LAK on r2SCAN geometries gives an O atom (bonded to 2 In and 1 Ga; 3.40 Å from the defect) at an O vacancy holding one H (charge -1; as H on metal; the missing O was bonded to 2 Ga and 1 Zn; nearest metals Ga at 1.6 Å, Zn at 1.7 Å, Ga at 2.1 Å, Ga at 3.1 Å and Zn at 3.5 Å) in a-InGaZnO₄ cooled at a rate of 3 × 10¹² K/s (remark: such values missed their lab check; a learned potential made the glass; it may ionize in a larger cell; metals trap two of the electrons, and in HSE06 such forms are almost never as stable as charge +1) a NQCC C_Q for ¹⁷O of 5.25 MHz.